Simulation summary

Q: What does r²SCAN give for RuAsO4 [I4_1md, #109]?
A: The wavelength of the reflectance dip is 480 nm and the reflectivity at the dip is 21 %.

Q: What does r²SCAN give for Ga2ZnPt2Sc [P-3m1, #164]?
A: The Zn quadrupolar coupling constant C_Q (absolute value) is 3.46 MHz, the highest zero-field quadrupole resonance frequency of the Zn nuclei is 1.04 MHz, the zz component of the Ga electric-field-gradient tensor in its principal axis system is 11.1 ×10²¹ V/m², the EFG asymmetry (Ga) is 0.00, the Ga quadrupolar coupling constant C_Q (absolute value) is 46.1 MHz and the highest zero-field quadrupole resonance frequency of the Ga nuclei is 23.0 MHz.

Q: What does r²SCAN give for ScHf4N4 [I4/m]?
A: The hyperbolic bandwidth is 0.00 eV and the average interband contribution to Im(ε) in the 800–2500 nm range is 37.

Q: What does r²SCAN give for VCo8 [I4/mmm]?
A: The wavelength of the reflectance dip is 440 nm and the reflectivity at the dip is 57 %.